DFT results

Compound  Case  Functional  Remark  Result
thermal ALD of Ni2Si on Ni-terminated δ-Ni2Si(100) (axes b < a < c) from Ni(iPr-amd)2, then SiH4, then H2  doses: 10 Pa for 2 s then 100 Pa for 10 s then 100 Pa for 10 s, with 5 s purges, iPr-amd: N,N'-diisopropylacetamidinate  a mean-field microkinetic model on RPBE//rev-vdW-DF2 (worse than guessing on published processes)  this model missed its lab check; growth from the precursor alone may be false; the model has no sink for the precursor's carbon, so any that stays limits growth; saturation is unsure, as dense layers rebuild the surface; no growth of Ni2Si; that may be false, as this functional puts deposition too far uphill  net Ni growth per cycle (400 °C) 0.00 atoms/nm²; net Si growth per cycle (400 °C) 0.00 atoms/nm²
thermal ALD process for NiSi2 with Ni(CH2CHCH2)2 as the first precursor and SiH2Cl2 as the second reactant on Si-terminated NiSi2(111)  doses: 10 Pa for 2 s then 100 Pa for 10 s, with 5 s purges  a mean-field microkinetic model on RPBE//rev-vdW-DF2 (worse than guessing on published processes)  this model missed its lab check; growth from the precursor alone may be false; the model has no sink for the precursor's carbon, so any that stays limits growth; saturation is unsure, as dense layers rebuild the surface; unlimited, CVD-like growth from an endless supply of gas, off the film's composition, with solid C favoured  net Ni growth per cycle (300 °C) 12 atoms/nm²; net Si growth per cycle (300 °C) 0.00 atoms/nm²
NiSi-on-NiSi(111) thermal ALD (Ni/Si-terminated starting surface, NiCl2 pulse then SiH2Cl2 pulse)  doses: 10 Pa for 2 s then 100 Pa for 10 s, with 5 s purges  a mean-field microkinetic model on RPBE//rev-vdW-DF2 (worse than guessing on published processes)  this model missed its lab check; growth from the precursor alone may be false; no growth of NiSi; that may be false, as this functional puts deposition too far uphill  net Ni growth per cycle (100 °C) 0.00 atoms/nm²; net Si growth per cycle (100 °C) 0.00 atoms/nm²; net Ni growth per cycle (300 °C) 0.014 atoms/nm²; net Si growth per cycle (300 °C) 0.00 atoms/nm²; net Ni growth per cycle (400 °C) 0.039 atoms/nm²; net Si growth per cycle (400 °C) 0.013 atoms/nm²